DFT results

r²SCAN predicts that Ba3Ir2O9 in R-3c has a ΔE_hull of 0.0 meV atom⁻¹, a cohesion energy of 5.19 eV/atom, a theoretical density of 7.65 g/cc and an E_form (SOC) of -1.921 eV/atom. r2SCAN+U predicts that Mg2V3O8 in P63mc has an average volume per atom of 10.5 Å³/atom. r²SCAN predicts that CdSbS2Br in #12 has a maximum polar-mode LO frequency ωLO of 336 cm-1. r²SCAN gives ScVO4 in #13 a mean longitudinal optical phonon energy of 61 meV. r2SCAN and r2SCAN+rVV10 predicts that Rb3Cd2Cl7 in I4/mmm has a static εr of 9.5. HSE06+SOC gives electrons in In4AsP3 in P-43m a Seebeck coefficient α for a doping density of 1e+18/cm³ at 300 K of -170 μV K⁻¹ and a Seebeck coefficient α for a doping density of 1e+19/cm³ at 300 K of -53 μV K⁻¹. r2SCAN+U gives La2CuFeO6 in R-3 an average volume per atom of 11.8 Å³/atom. r²SCAN predicts that Sr6GeO8 in #225 has an average vibrational frequency of the strontium atoms of 146 cm-1, an average vibrational frequency of the germanium atoms of 224 cm-1 and an average vibrational frequency of the oxygen atoms of 347 cm-1. r²SCAN predicts that BaGa2Si2O8 in C2/c has a maximum polar-mode LO frequency ωLO of 1100 cm-1. r²SCAN predicts that 27H-SiC in #156 has a highest longitudinal piezoelectric constant e of 0.06 C/m², a maximum longitudinal piezoelectric coefficient d33* of 0.1 pC/N, a largest piezoelectric shear constant d of 0.1 pC/N, an abs(dh) of 0.1 pC/N, a largest longitudinal piezoelectric voltage constant of 1.2 mV m/N and a largest squared electromechanical coupling coefficient for thickness vibration of 0.0 %. r²SCAN predicts that Pb2UO2(PO4)2 in P-1 has a phonon cut-off frequency ν_max of 1129 cm-1, a maximum longitudinal phonon frequency at the Gamma point of 1129 cm-1, an average phonon frequency of 413 cm-1, a Debye temperature from the mean phonon frequency of 793 K, a largest phonon band gap of 174 cm-1 and a vibrational zero-point energy of 76.9 meV atom⁻¹. r²SCAN gives GdCuO2 in #194 a root-mean-square displacement of Gd along one axis at 0 K of 0.034 angstrom, a root-mean-square displacement of Cu along one axis at 0 K of 0.050 angstrom and a root-mean-square displacement of O along one axis at 0 K of 0.056 angstrom. r²SCAN gives Ca2Pd3O8 in C2/m (at 600 K) a lattice contribution to the thermal conductivity along a within one grain of size 100 nm of 3.7 W/(m·K), an intragrain lattice thermal conductivity along b for a grain size of 100 nm of 7.0 W/(m·K) and an intragranular κ_lat along the c axis (grain size 100 nm) of 6.9 W/(m·K). r²SCAN gives CaMg2S3 in P-3m1 a static εr of 13.8. r²SCAN predicts that Zn2InTaN4 in Pmn21 (at 600 K) has a phonon frequency below which 50% of the heat is carried for a grain size of 100 nm of 84 cm-1 and a phonon frequency below which 90% of the heat is carried for a grain size of 100 nm of 164 cm-1. r2SCAN and HSE06 predicts that KIrF6 in #148 has a static εr of 5.5. r²SCAN predicts that CaZn2WN4 in #31 has a centre wavenumber of the strongest Raman band of 911 cm-1, an area percentage of the strongest Raman peak of 44, a scattering efficiency of the most intense Raman band of 710 ×10⁻⁹ per cm per sr, a Raman scattering efficiency integrated over the whole spectrum of 1600 ×10⁻⁹ per cm per sr and an average high-frequency dielectric constant ε∞ of 5.89. r²SCAN predicts that Ca2TeO5 in #15 (remark: without LO-TO splitting) has a highest-frequency Γ mode without LO–TO splitting of 775 cm-1. r2SCAN+rVV10 gives SrCaTe2 in #123 a root-mean-square displacement of Sr along one axis at 298 K of 0.104 angstrom, a root-mean-square displacement of Ca along one axis at 298 K of 0.117 angstrom and a root-mean-square displacement of Te along one axis at 298 K of 0.104 angstrom. r2SCAN+rVV10 gives Hf2TeS6 in #12 (at a temperature of 300 K) a cubic anharmonic force as a percentage of the harmonic force at classical thermal displacements of 17, a percentage of the inverse lifetime of heat-carrying phonons due to four-phonon collisions of 15 and a percentage of lattice thermal conductivity from wave-like tunnelling of 6. r2SCAN+U gives PbCrO(BO3) in Pnma a mean on-site interatomic force constant (IFC) for Pb of 142 N/m, a mean on-site interatomic force constant (IFC) for Cr of 386 N/m, a mean on-site interatomic force constant (IFC) for B of 594 N/m and a mean on-site interatomic force constant (IFC) for O of 306 N/m. r2SCAN+U+rVV10 predicts that NiSO4 in #11 has an RMS atomic displacement (O, a axis, 298 K) of 0.087 angstrom, a u_rms(O) along b at 298 K of 0.095 angstrom and a root mean square atomic displacement (O, ∥ c, 298 K) of 0.112 angstrom. HSE06+SOC predicts that n-type carriers in RbInTe2 in #140 has a peak thermoelectric power factor per relaxation time at 300 K for a thermopower magnitude of 100 μV/K or more of 3.3 ×10¹⁰ W/(m K² s) and a peak thermoelectric power factor per relaxation time at 600 K for a thermopower magnitude of 100 μV/K or more of 24 ×10¹⁰ W/(m K² s). r²SCAN gives CaFe2O4-type SrY2O4 a percentage change in lattice constant a for a volume change of 1% of 0.49, a per cent change in b-axis length for a unit-cell volume change of 1 per cent of 0.20 and a Δc/c (%) per 1% ΔV/V of 0.31.